Calculated properties

## CsMgBi (space group P4/nmm)
r²SCAN+rVV10 results
shear modulus: 11 GPa
Young's modulus: 28 GPa

## Ir1 Mo1 Si1 (space group Pnma)
r2SCAN results
shear modulus: 136.2 GPa
Young's modulus: 351 GPa